Simulation summary

Li6VSbO8 (P2)
functional: hybrid DFT (HSE06)
computed band gap: 3.92 eV

VTiGe (100) surface (P4/nmm, #129), 10.6 Å film
functional: DFT-LDA
vacuum work function: 4.17 eV

Hg3AsPCl2 (P1)
functional: HSE06+D3
atomic volume: 28.7 A^3/atom

La2SbO2 (I4/mmm), (101) surface, 11.5 Å film
functional: r2SCAN+SOC
remark: doubtful: the cells may differ in a second way, such as a distortion that only some of them made, so their differences needn't come from the stated change
DOS near EF (about ±0.2 eV): 0.100 states/eV per atom